Cl2 adsorbed on aminated monoclinic HfO2(001), with 3.8 bridging NH2 and 3.8 bridging OH per nm², coverage 0.95 per nm², reacted: split into Cl (on Hf) and Cl (on N), 1 Cl-Cl bond opened / RPBE-D3//r2SCAN+rVV10 (remark: not checked against measurements; the surface is metastable, as it has a lower form; other products may be lower) / energy of reactive adsorption from the gas phase, negative for exothermic adsorption: -1.09 eV